Calculated properties

near-interface O interstitial in the m-HfO2(001)/a-SiO2 stack, 5.1 Å into the monoclinic HfO2 from interface 2, bonded to 3 Hf + 1 O at charge +2, bonded to 3 Hf at charge -2 | HISS (remark: one site in one model; shallow levels aren't counted; the defect moves or rebonds away from this site) | favoured charge state with the Fermi level at the valence band edge of monoclinic HfO2: 2 e | charge state of lowest formation energy, Fermi level at the CBM of monoclinic HfO2: -2 e